formula, space group, method, average Pd BEC [e], largest principal refractive index
K2Pd3Te4, R-3m, derived from perturbation theory for the dielectric response (r2SCAN), 0.07, 2.90
PdPtSn2Se2, "P21, No. 4", derived from perturbation theory for the dielectric response (r2SCAN), -2.09, 4.96